Calculations on a cobalt-on-zirconium substitution in m-ZrO2 (charge -2, spin 3/2, about C1 symmetry, nucleus: Zr with 7 O at 1.97 to 2.34 Å, 3.85 Å from the atom with the most spin) with PBEsol on HSE06 geometries (remark: not checked against measurements) yield an e²qQ/h (⁹¹Zr) of -22.8 MHz. With r2SCAN on HSE06 geometries, we obtain for a complex of a gallium-on-hafnium substitution and a gallium-on-hafnium substitution in ordered Hf0.5Zr0.5O2 (space group Pc) (polar orthorhombic phase, Hf and Zr in alternate (001) planes, charge -1, spin 1/2, about C1 symmetry, nucleus: Zr with 7 O at 2.03 to 2.29 Å, 2.19 Å from the atom with the most spin) (remark: this charge is never the stable one; the sign means little, as η is near 1) an e²qQ/h (⁹¹Zr) of 27.6 MHz.